GGA-PBE predicts that MnRuOs in Amm2 has a crystallographic density D<sub>x</sub> of 14.58 g/cm3, a ΔE vs. competing phases of 24 meV/atom, an E<sub>coh</sub> per atom of 6.35 eV per atom and a D(E<sub>F</sub>) of 0.91 per eV per atom.

r2SCAN meta-GGA gives Sc<sub>5</sub>Mg<sub>3</sub>Ru<sub>2</sub>Cd<sub>2</sub> in F-43m, cubic (no spin) a crystallographic density D<sub>x</sub> of 4.71 g/cm3, an E<sub>coh</sub> per atom of 3.64 eV per atom and a D(E<sub>F</sub>) of 0.794 per eV per atom.

r2SCAN meta-GGA predicts that TaWGeC in P63mc has a crystallographic density D<sub>x</sub> of 13.64 g/cm3, a ΔE vs. competing phases of 164 meV/atom, an E<sub>coh</sub> per atom of 7.03 eV per atom and a D(E<sub>F</sub>) of 0.42 per eV per atom.

r2SCAN+rVV10 predicts that LiNiN in P21/c has a crystallographic density D<sub>x</sub> of 4.73 g/cm3, a ΔE vs. competing phases of 28 meV/atom and an E<sub>coh</sub> per atom of 4.06 eV per atom.